Calculated properties

1. the reaction Ir(C2H5)F5* → IrF5* + C2H5* on Al/Ir-terminated IrAl(110): harmonic transition-state theory on RPBE//rev-vdW-DF2 (remark: only an estimate, as no saddle converged) log10 of the forward rate constant in s⁻¹ (200 °C) 1.4, log10 of the forward rate constant in s⁻¹ (300 °C) 3.6, log10 of the forward rate constant in s⁻¹ (400 °C) 5.2, log10 of the backward rate constant in s⁻¹ (300 °C, per site at unit coverages) -2.7
2. SiH3Cl(ads) → SiH3(ads) + Cl(ads) on MoSi2(112) (tetragonal, Si termination, O precoverage 12.1 nm⁻²), supercell area of 1.24 nm²: harmonic transition-state theory on optB88-vdW//rev-vdW-DF2 (remark: the same calculation in rev-vdW-DF2 missed its lab check on clean surfaces' barriers; the surface itself rearranges; the layer has a lower arrangement that the search missed; may include a further rebuilding of the surface) log10 of the forward rate constant in s⁻¹ (200 °C) -0.5, log10 of the forward rate constant in s⁻¹ (300 °C) 1.8, log10 of the forward rate constant in s⁻¹ (400 °C) 3.4, log10 of the backward rate constant in s⁻¹ (300 °C, per site at unit coverages) 4.1
3. bond scission of adsorbed CH3C(CH3)NH that gives CH3C(CH3)N* and H* on tungsten (110): harmonic transition-state theory on rev-vdW-DF2 (remark: this method missed its lab check on barriers) log10 of the forward rate constant in s⁻¹ (200 °C) 8.2, log10 of the forward rate constant in s⁻¹ (300 °C) 9.1, log10 of the forward rate constant in s⁻¹ (400 °C) 9.8, log10 of the backward rate constant in s⁻¹ (300 °C, per site at unit coverages) -1.2, log10 of the reaction probability per collision from the gas (300 °C) 0.0
4. dissociation step *Al(CH3)3F → *Al(CH3)2F + *CH3 on the (111) facet of Mo: harmonic transition-state theory on optB88-vdW//rev-vdW-DF2 (remark: the same calculation in rev-vdW-DF2 missed its lab check on barriers; no saddle, as the path falls straight to the products) log10 of the forward rate constant in s⁻¹ (200 °C) 11.0, log10 of the forward rate constant in s⁻¹ (300 °C) 11.3, log10 of the forward rate constant in s⁻¹ (400 °C) 11.5, log10 of the backward rate constant in s⁻¹ (300 °C, per site at unit coverages) -1.1
5. reaction Ti(CH3)2Cp2* + H* → Ti(CH3)Cp2* + CH4* on Al-terminated Al3Ti(110): harmonic transition-state theory on optB88-vdW//rev-vdW-DF2 (remark: the same calculation in rev-vdW-DF2 missed its lab check on barriers) log10 of the forward rate constant in s⁻¹ (200 °C, per site at unit coverages) -0.6, log10 of the forward rate constant in s⁻¹ (300 °C, per site at unit coverages) 1.9, log10 of the forward rate constant in s⁻¹ (400 °C, per site at unit coverages) 3.7, log10 of the backward rate constant in s⁻¹ (300 °C, per site at unit coverages) -6.8
6. the reaction SiCl* + H* → HCl* + Si* on Rh(211): harmonic transition-state theory on RPBE//rev-vdW-DF2 (remark: the path may rise further; only an estimate, as no saddle converged; a reactant or product has no intact minimum) log10 of the forward rate constant in s⁻¹ (200 °C, per site at unit coverages) -17.5, log10 of the forward rate constant in s⁻¹ (300 °C, per site at unit coverages) -11.9, log10 of the forward rate constant in s⁻¹ (400 °C, per site at unit coverages) -8.0
7. reaction Mo(N(CH3)2)2(NH)* → Mo(N(CH3)2)2N* + H* on Mo/N-terminated β-Mo2N(001): harmonic transition-state theory on RPBE//rev-vdW-DF2 log10 of the forward rate constant in s⁻¹ (200 °C) 9.0, log10 of the forward rate constant in s⁻¹ (300 °C) 9.8, log10 of the forward rate constant in s⁻¹ (400 °C) 10.4, log10 of the backward rate constant in s⁻¹ (300 °C, per site at unit coverages) 3.3
8. H loss from SiHI2* to give SiI2* and H* on the Si-terminated (210) facet of TiSi (axis convention b < c < a): harmonic transition-state theory on rev-vdW-DF2 (remark: this method missed its lab check on barriers; a bond is so stretched that an adsorbate may be little more than its pieces; the barrier may be far too high, as the path may not begin at the reactant's lowest pose) log10 of the forward rate constant in s⁻¹ (200 °C) 7.7, log10 of the forward rate constant in s⁻¹ (300 °C) 8.7, log10 of the forward rate constant in s⁻¹ (400 °C) 9.4, log10 of the backward rate constant in s⁻¹ (300 °C, per site at unit coverages) 8.8
9. the reaction SiH2F* → SiHF* + H* on Si-terminated tetragonal WSi2(112): harmonic transition-state theory on rev-vdW-DF2 (remark: this method missed its lab check on barriers) log10 of the forward rate constant in s⁻¹ (200 °C) 7.0, log10 of the forward rate constant in s⁻¹ (300 °C) 7.8, log10 of the forward rate constant in s⁻¹ (400 °C) 8.4
10. the reaction Al(CH2CHCH2)(N(CH3)2)2* → Al(N(CH3)2)2* + CH2CHCH2* on Al/Rh-terminated RhAl(110): harmonic transition-state theory on r²SCAN+rVV10//rev-vdW-DF2 (remark: the same calculation in rev-vdW-DF2 missed its lab check on barriers) log10 of the forward rate constant in s⁻¹ (200 °C) 7.4, log10 of the forward rate constant in s⁻¹ (300 °C) 8.5, log10 of the forward rate constant in s⁻¹ (400 °C) 9.2, log10 of the backward rate constant in s⁻¹ (300 °C, per site at unit coverages) 3.9, log10 of the reaction probability per collision from the gas (300 °C) 0.0
11. surface reaction AlH(CH3)Br_ads → AlHBr_ads + CH3_ads at the Al/Sc-terminated (111) surface of Al3Sc: harmonic transition-state theory on optB88-vdW//rev-vdW-DF2 (remark: the same calculation in rev-vdW-DF2 missed its lab check on barriers) log10 of the forward rate constant in s⁻¹ (200 °C) 4.0, log10 of the forward rate constant in s⁻¹ (300 °C) 5.4, log10 of the forward rate constant in s⁻¹ (400 °C) 6.4, log10 of the backward rate constant in s⁻¹ (300 °C, per site at unit coverages) 7.5, log10 of the reaction probability per collision from the gas (300 °C) 0.0
12. Ti(NH3)F2* → Ti(NH2)F2* + H* on N/Ti-terminated TiN(100): harmonic transition-state theory on rev-vdW-DF2 (remark: this method missed its lab check on barriers; the barrier may be too low, as DFT didn't follow the whole path) log10 of the forward rate constant in s⁻¹ (200 °C) 6.8, log10 of the forward rate constant in s⁻¹ (300 °C) 7.8, log10 of the forward rate constant in s⁻¹ (400 °C) 8.4, log10 of the backward rate constant in s⁻¹ (300 °C, per site at unit coverages) 6.4